DFT results

1. YPdZnGe2 (I-4m2): HSE06 hybrid DFT lowest optical phonon at the zone centre (negative if imaginary) 60.12 cm⁻¹
2. MgZn2O3 (P3m1): GGA-PBEsol lowest optical phonon at the zone centre (negative if imaginary) 82.95 cm⁻¹, mean lattice thermal conductivity at 300 K 35.08 W/(m K), lattice thermal conductivity across the c axis at 300 K 38.44 W/(m K), lattice thermal conductivity along the c axis at 300 K 28.36 W/(m K), mean lattice thermal conductivity at 300 K with a single isotope of each element 37.87 W/(m K)